First-principles data

| crystal | space group | case | theory | remark | result |
|---|---|---|---|---|---|
| (10-10) NbTi2C3 surface | #164 | 13.3 Å film | r2SCAN+SOC | - | DOS within ~0.2 eV of EF 0.208 states/eV per atom |
| (10-10) HfZr2C3 surface | #164 | 5.7 Å film | TM | doubtful: it includes the strain energy of another functional's geometry | surface energy σ 4.0 J m-2 |